First-principles data

r²SCAN+rVV10 gives Pm-3m PrMg(100) on I-42m Cu2ZnGeSe4(001) (remark: this method failed a lab check: work of separation) a work of separation of 3.30 J/m2.